Calculated properties

According to r2SCAN, Zr$_{3}$TiP$_{2}$Se$_{4}$ (Pm, #6) (remark: doubtful: it includes the strain energy of another functional's geometry) has an energy of mixing from Ti2PSe2 and Zr2PSe2 in the R-3m structure of 14.56 meV/atom.